DFT results

According to HSE06 hybrid DFT, Ba1 N2 Ra1 Zn1 (space group C2/m) has an assured density-of-states mass of the electrons in HSE06 of 1.52 mₑ, a complexity factor of the holes in HSE06 of 2, a density-of-states mass of the holes in HSE06 of 2.32 mₑ, a hole mass in HSE06, in the lightest direction of 0.77 mₑ, a hole mass in HSE06, in the heaviest direction of 4.30 mₑ and a least vertical distance from the holes' band to the next, near its edge, in HSE06 of 0.08 eV.

At the a calculation of masses (PBEsol's bands fitted to HSE06's, with spin-orbit coupling) level, 2H-MoSeS (space group P6_3mc) shows an assured density-of-states mass of the electrons in HSE06 of 1.77 mₑ.